DFT results

Si(001)-(2×1)-Cl surface, reaction SiH4(g) + Cl* → H* + SiH3Cl(g) (exchange with a surface group; the two bonds swap partners) at a surface Ge atom next to Si, 2.36 nm² simulation cell / RPBE//r²SCAN+rVV10 (remark: not checked against measurements) / adsorption energy before reaction, E(adsorbed) − E(separated): 0.08 eV